{"compound": "rhombohedral Lu2InS", "space_group": "R-3m, no. 166", "method": "HSE06", "calculated band gap [eV]": 0.0}